Calculations on hexagonal BeS (P63mc) with r2SCAN yield an electron effective mass of 0.51 m_e. With r2SCAN, we obtain for Gd2UN4 (Pbam) an electron effective mass of 3.30 m_e. With r2SCAN+U, we obtain for hexagonal CaMnO3 (P6322) an electron effective mass of 6.30 m_e. With r2SCAN+rVV10, we obtain for Cs6OBr4 (R-3c) an electron effective mass of 0.40 m_e. With r2SCAN, we obtain for trigonal CsCe(SeO4)2 (P-3) an electron effective mass of 16.00 m_e. With r2SCAN+rVV10, we obtain for orthorhombic C5H5Br2N (Pca21) an electron effective mass of 7.00 m_e. Calculations on monoclinic Cs3Pb2US6 (C2/m) with r2SCAN+rVV10 yield an electron effective mass of 5.10 m_e. With r2SCAN+U+rVV10, we obtain for triclinic KLi2TiCl6 (P-1) an electron effective mass of 8.70 m_e. Calculations on monoclinic Tl3PrDy2Te6 (C2/m) with r2SCAN+rVV10 yield an electron effective mass of 0.60 m_e. Calculations on monoclinic USnF6 (P2/c) with r2SCAN+rVV10 yield an electron effective mass of 32.00 m_e. With r2SCAN+rVV10, we obtain for Ba2MgAsP (Cmc21) an electron effective mass of 0.46 m_e. Calculations on Tb4GaSbS9 (Aea2) with r2SCAN yield an electron effective mass of 2.80 m_e. With r2SCAN, we obtain for La2NCl3 (Ibam) an electron effective mass of 1.70 m_e. With r2SCAN+rVV10, we obtain for KEuPS4 (P21/m) an electron effective mass of 0.92 m_e. With r2SCAN, we obtain for triclinic CsScH2As2O8 (P-1) an electron effective mass of 0.58 m_e. Calculations on Ba3ZrNb4O15 (P4bm) with r2SCAN yield an electron effective mass of 1.30 m_e.